First-principles data

Formula	Space group	Theory	Depth of the split-off band below the valence-band maximum [eV]	VB spin splitting [meV]	Spin-splitting energy ΔE (CB) [meV]
francium lithium cadmium selenide (FrLiCdSe2)	I-4m2, #119	r2SCAN + spin-orbit coupling	0.46	0.00	0.00